Task: estimate the r2SCAN ΔSCF on r2SCAN+rVV10 geometries result for a surface Ti atom (bonded to 5 N, and to N of the adsorbate; 0.2 Å below the adsorbate-free surface's top heavy atom) beside reacted trisilylamine (rearranged) on bare (100) face of TiN (adsorbed at an areal density of 0.86/nm²) (remark: its lab check passed, but had no case like this; other products may be lower).
Answer: titanium 2p3/2 core-electron binding energy shift (ΔCEBE) from the same level in the substrate -0.11 eV, initial-state component of the Ti 2p3/2 binding energy shift with respect to the substrate line -0.09 eV and Ti 2p3/2 final-state shift vs. the substrate line -0.02 eV

Q: What does RPBE ΔSCF on r2SCAN+rVV10 geometries give for a surface Ti atom (bonded to H and 8 Si; level with the adsorbate-free surface's top heavy atom) beside intact adsorbed trisilylamine on bare (001) surface of C54-TiSi2 (adsorbed at an areal density of 0.64/nm²) (remark: its lab check passed, but had no case like this; the thin slab distorts; the surface is metastable, as it has a lower form; at best metastable, as a reacted form is lower; a bond of the surface opens)?
A: The titanium 2p3/2 core-electron binding energy shift (ΔCEBE) from the same level in the substrate is 0.30 eV.